DFT results

Pt5VZn3 in Imm2 by r2SCAN+rVV10 (remark: doubtful: the cell and its end members may not have kept one structure) -> enthalpy of mixing ΔH_mix from the I4/mmm end members VZn8 and VPt8 -258.3 meV atom⁻¹